We ran HSE06 on a schafarzikite-type MnSb2O4(210) slab (a half-occupied layer of Mn termination above SbO2, from the bulk band edges) and found that its ionisation energy is 5.27 eV.
We ran HSE06 on a La5Nb2O12(100) slab in C2/m, No. 12 (2 La termination above 4 O, from the bulk band edges) (remark: The ionisation energy lies outside the usual range, so it may be wrong) and found that its ionisation energy is 2.06 eV.
We ran r²SCAN on a Gd3NbO7(010) slab in P-1, No. 2 (a half-occupied layer of O termination above 2 O, O, Gd2Nb2, O, 2 O, 2 O and 2 O, from the bulk band edges) and found that its ionisation energy is 6.51 eV.
Experimentally, ZnS (phase not stated) has an ionisation energy of 7.5 eV. When the (10-10) surface of 8H-ZnS in P63mc (ending in half a plane of Zn2S2 over Zn3S3, from the bulk band edges) is calculated with HSE06, the ionisation energy is 7.03 eV.
We ran HSE06 on an Al2GeSe(101) slab in I-42d, No. 122 (a half-occupied layer of Al termination above Se, from the bulk band edges) and found that its ionisation energy is 5.33 eV.
We ran HSE06 on the (11-22) surface of SrPdWO6 in P312 (ending in O over 2 O, from the bulk band edges) and found that its ionisation energy is 7.70 eV.
When a 1:2 ordered perovskite Ba3MgNb2O9(10-10) slab (a half-occupied layer of BaMgO termination above 2 O, from the bulk band edges) is calculated with r²SCAN, the ionisation energy is 4.89 eV.
When the (110) surface of ThTi2O6 in C2/c (ending in O over O and Ti, from the bulk band edges) is calculated with HSE06, the ionisation energy is 8.65 eV.
We ran r2SCAN+rVV10 on the (100) surface of Mg4Se3S in Pmn21 (ending in Mg2Se2 over Mg2SeS, from the bulk band edges) and found that its ionisation energy is 6.68 eV.
When a Sr4Ti3IrO12(001) slab in P4/m, No. 83 (Ti2O4 termination above Sr2O2, from the bulk band edges) is calculated with r²SCAN, the ionisation energy is 5.51 eV.
When a Nd4Ni3O8(101) slab in I4/mmm, No. 139 (NiO termination above O, from the bulk band edges) is calculated with r2SCAN+U (remark: 4f levels left out), the ionisation energy is 4.32 eV.
When a Hg2Cd3SeS4(100) slab in I-4m2, No. 119 (Hg2Cd3SeS4 termination above Hg2Cd3SeS4, from the bulk band edges) is calculated with r2SCAN+rVV10, the ionisation energy is 5.86 eV.
We ran r2SCAN+U on the (110) surface of Ga2VMoO6 in C2/c (ending in O over V, from the bulk band edges) and found that its ionisation energy is 5.86 eV.
We ran HSE06 on a NaBaPdH3(10-10) slab in P63/mmc, No. 194 (BaPdH termination above 2 H, from the bulk band edges) and found that its ionisation energy is 3.52 eV.
We ran HSE06 on the (100) surface of tetragonal WO3 in P4/ncc (ending in half a plane of WO over O, from the bulk band edges) and found that its ionisation energy is 9.53 eV.
We ran HSE06 on a Ba3Si2As4(010) slab in C2/c, No. 15 (Ba termination above Ba and 2 As, from the bulk band edges) and found that its ionisation energy is 3.53 eV.
We ran r²SCAN on the (001) surface of LaY(AsO4)2 in I-4 (ending in 2 O over YAs, from the bulk band edges) and found that its ionisation energy is 7.89 eV.
We ran r²SCAN on a chalcopyrite ZnGeAs2(110) slab (ZnGeAs2 termination above ZnGeAs2, from the bulk band edges) and found that its ionisation energy is 5.03 eV.
When the (101) surface of Sc2VO4(AsO4) in I-4m2 (ending in Sc over 2 O, O and OAs, from the bulk band edges) is calculated with r²SCAN, the ionisation energy is 7.04 eV.
We ran HSE06 on a Cd2Zn2TeSe3(11-1) slab in C2, No. 5 (ZnSe termination above CdSe, from the bulk band edges) and found that its ionisation energy is 6.02 eV.
When a half-Heusler TiPtSn(100) slab in F-43m, No. 216 (Pt termination above TiSn, from the bulk band edges) is calculated with HSE06, the ionisation energy is 5.03 eV.
We ran HSE06 on a RhAsO4(101) slab in I41md, No. 109 (O termination above RhO2, from the bulk band edges) and found that its ionisation energy is 7.51 eV.
When an ordered Cd0.125Zn0.875Se(210) slab in F-43m, No. 216 (2 Se (out of 3 Se) termination above 4 Zn, from the bulk band edges) is calculated with HSE06, the ionisation energy is 6.81 eV.
When the (010) surface of CuCdAlS3 in Cm (ending in CuCdAlS3 over CuCdAlS3, from the bulk band edges) is calculated with r²SCAN, the ionisation energy is 5.07 eV.